{"formula": "AlN", "case": "point defect Ru_Al, charge -1, spin 1, about C3v symmetry, nucleus: Ru with 4 N at 2.11 to 2.13 Å, part of the defect and with the most spin", "xc": "hybrid DFT (HSE06)", "remark": "transition-metal guests' couplings missed their lab check; the ground state is unsure; the orbital term is left out, and may be large", "principal ¹⁰¹Ru hyperfine value (smallest in size) [MHz]": 23.2, "principal ¹⁰¹Ru hyperfine value (middle in size) [MHz]": 23.2, "principal ¹⁰¹Ru hyperfine value (largest in size) [MHz]": 113, "core-polarization part of the isotropic ¹⁰¹Ru hyperfine coupling [MHz]": 17.2}